Computed values

crystal, space group, theory, result
CuAlCl₄, P4̄2c, r²SCAN with spin–orbit coupling, spin splitting of the valence band 0.00 meV; conduction-band spin splitting 0.00 meV
CaPbGeO5, C2/c, r²SCAN with spin–orbit coupling, spin splitting of the valence band 0.00 meV; VB spin-splitting coefficient α 0.00 eV Å; conduction-band spin splitting 0.00 meV; conduction-band spin-splitting constant α 0.00 eV Å
ordered PbSe₀.₂₅S₀.₇₅, R3̄m, r²SCAN with spin–orbit coupling, spin splitting of the valence band 0.00 meV; VB spin-splitting coefficient α 0.00 eV Å; conduction-band spin splitting 0.00 meV; conduction-band spin-splitting constant α 0.00 eV Å
La₂MgO₄, I4/mmm, r²SCAN with spin–orbit coupling, spin splitting of the valence band 0.00 meV; VB spin-splitting coefficient α 0.00 eV Å; conduction-band spin splitting 0.00 meV; conduction-band spin-splitting constant α 0.00 eV Å
Ba₂CeThO₆, P2₁/c, r²SCAN with spin–orbit coupling, spin splitting of the valence band 0.00 meV; VB spin-splitting coefficient α 0.00 eV Å; conduction-band spin splitting 0.00 meV; conduction-band spin-splitting constant α 0.00 eV Å
Rb₃V₅O₁₄, P31m, r²SCAN with spin–orbit coupling, spin splitting of the valence band 0.00 meV; conduction-band spin splitting 0.00 meV
ordered K₀.₅Li₀.₅GaBr₄, R3̄, r²SCAN with spin–orbit coupling, spin splitting of the valence band 0.00 meV; VB spin-splitting coefficient α 0.00 eV Å; conduction-band spin splitting 0.00 meV; conduction-band spin-splitting constant α 0.00 eV Å
C12H10Br2CdN4S2, C2/c, r²SCAN with spin–orbit coupling, spin splitting of the valence band 0.00 meV; VB spin-splitting coefficient α 0.00 eV Å; conduction-band spin splitting 0.00 meV; conduction-band spin-splitting constant α 0.00 eV Å
C₂₃H₂₂BrN₃O₃, P1, r²SCAN with spin–orbit coupling, spin splitting of the valence band 0.00 meV; conduction-band spin splitting 0.00 meV
LiTlBi₂O₆, R3, r²SCAN with spin–orbit coupling, spin splitting of the valence band 10 meV; conduction-band spin splitting 0.00 meV; conduction-band spin-splitting constant α 0.06 eV Å
CsKPtBi₂, Pmma, r²SCAN with spin–orbit coupling, spin splitting of the valence band 0.00 meV; VB spin-splitting coefficient α 0.00 eV Å; conduction-band spin splitting 0.00 meV; conduction-band spin-splitting constant α 0.00 eV Å
Na2LiTlCl4, Cmcm, r²SCAN with spin–orbit coupling, spin splitting of the valence band 0.00 meV; VB spin-splitting coefficient α 0.00 eV Å; conduction-band spin splitting 0.00 meV; conduction-band spin-splitting constant α 0.00 eV Å
K₂Rh₂SnO₆, C2/m, r²SCAN with spin–orbit coupling, spin splitting of the valence band 0.00 meV; VB spin-splitting coefficient α 0.00 eV Å; conduction-band spin splitting 0.00 meV; conduction-band spin-splitting constant α 0.00 eV Å
TlAg₂GaF₆, R3̄, r²SCAN with spin–orbit coupling, spin splitting of the valence band 0.00 meV; VB spin-splitting coefficient α 0.00 eV Å; conduction-band spin splitting 0.00 meV; conduction-band spin-splitting constant α 0.00 eV Å
ZnGa2S4, R-3m, r²SCAN with spin–orbit coupling, spin splitting of the valence band 0.00 meV; VB spin-splitting coefficient α 0.00 eV Å; conduction-band spin splitting 0.00 meV; conduction-band spin-splitting constant α 0.00 eV Å
CsLiSnO₃, P2₁/m, r²SCAN with spin–orbit coupling, spin splitting of the valence band 0.00 meV; VB spin-splitting coefficient α 0.00 eV Å; conduction-band spin splitting 0.00 meV; conduction-band spin-splitting constant α 0.00 eV Å
Rb₂PbHfTe₄, P2/m, r²SCAN with spin–orbit coupling, spin splitting of the valence band 0.00 meV; VB spin-splitting coefficient α 0.00 eV Å; conduction-band spin splitting 0.00 meV; conduction-band spin-splitting constant α 0.00 eV Å
Ga2AlN3, Imm2, r²SCAN with spin–orbit coupling, spin splitting of the valence band 0.00 meV; conduction-band spin splitting 0.00 meV
Cs2CeSe2I2, I4/mmm, r²SCAN with spin–orbit coupling, spin splitting of the valence band 0.00 meV; VB spin-splitting coefficient α 0.00 eV Å; conduction-band spin splitting 0.00 meV; conduction-band spin-splitting constant α 0.00 eV Å
MgAu₂F₈, I4̄, r²SCAN with spin–orbit coupling, spin splitting of the valence band 18 meV; VB spin-splitting coefficient α 0.12 eV Å; conduction-band spin splitting 0.00 meV
C₂₀H₂₀N₂O₈, P1̄, r²SCAN with spin–orbit coupling, spin splitting of the valence band 0.00 meV; VB spin-splitting coefficient α 0.00 eV Å; conduction-band spin splitting 0.00 meV; conduction-band spin-splitting constant α 0.00 eV Å
ScAl₂CON, R3̄m, r²SCAN with spin–orbit coupling, spin splitting of the valence band 0.00 meV; VB spin-splitting coefficient α 0.00 eV Å; conduction-band spin splitting 0.00 meV; conduction-band spin-splitting constant α 0.00 eV Å
CsCO₂F, P2₁/m, r²SCAN with spin–orbit coupling, spin splitting of the valence band 0.00 meV; VB spin-splitting coefficient α 0.00 eV Å; conduction-band spin splitting 0.00 meV; conduction-band spin-splitting constant α 0.00 eV Å
Sr2NCl3, C2/m, r²SCAN with spin–orbit coupling, spin splitting of the valence band 0.00 meV; VB spin-splitting coefficient α 0.00 eV Å; conduction-band spin splitting 0.00 meV; conduction-band spin-splitting constant α 0.00 eV Å